DFT results

Q: What does hybrid DFT (HSE06) give for Ga2Sc2YN5 (I4/mmm, No. 139) (on the lattice of YSc2In2N5) (remark: doubtful)?
A: The theoretical smallest direct gap is 0.595 eV.